Calculated properties

Q: What does rSCAN give for the (110) surface of cubic Li2AgSn (space group #225) (8.9 Å slab)?
A: The work function is 3.7 eV.

Task: estimate the r2SCAN result for the (11-20) surface of hexagonal ordered Hf0.5Zr0.5N (space group #187) (6.3 Å slab).
Answer: density of states within about 0.2 eV of the Fermi level 0.461 states/eV per atom